PBEsol on HSE06 geometries predicts that Fe on Ga's site next to interstitial Li in wurtzite GaN (P63mc) (charge 0, spin 2, about Cs symmetry, nucleus: Ga with 4 N at 1.91 to 1.96 Å, 3.06 Å from the atom with the most spin, mean of 2 alike) has a quadrupole coupling eQVzz/h of ⁶⁹Ga of -6.79 MHz and a net spin on the atom (in its Voronoi cell) of 0.014 electrons.